First-principles data

Within r²SCAN, CaAl2Se4 (space group R-3m) is found to have a mass fraction released as Se in the first step of 57.8 %.

Within r²SCAN, MgAl2Se4 (space group R-3m) is found to have a mass fraction released as Se in the first step of 60.1 %.